Calculated properties

hexagonal CaCu₂Zn₃ intermetallic (P6/mmm, hexagonal) was studied in HSEsol, where its density of states within about 0.4 eV of the Fermi energy equals 0.366 states/eV per atom.
cubic ZrNbMn₄ intermetallic (F4̄3m, cubic) was studied in r2SCAN+rVV10, where its density of states within about 0.4 eV of the Fermi energy equals 0.850 states/eV per atom, its spin polarisation near the Fermi level equals 26.51 % and its largest local magnetic moment (spin contribution) equals 1.988 μB.
Within DFT-HSE06, Sn substituting for Se (next to 2 Cu and 2 Ge) in orthorhombic Cu2GeSe3 (Imm2) (1 in 15) is found to have a density of states within about 0.4 eV of the Fermi energy of 0.075 states/eV per atom.
orthorhombic V₆CrMo₄In intermetallic (Imm2, orthorhombic) was studied in DFT-PBEsol, where its density of states within about 0.4 eV of the Fermi energy equals 0.814 states/eV per atom, its GH equals 72.16 GPa, its VRH-averaged elastic modulus E equals 195.0 GPa, its largest normal-mode wavenumber at the simulation cell's Brillouin-zone center equals 314.4 cm^-1, its ΔH_mix relative to V₆Cr₅In (Immm) and V₆Mo₅In (Immm) equals 4.842 meV per atom and its VRH Poisson's ratio equals 0.351.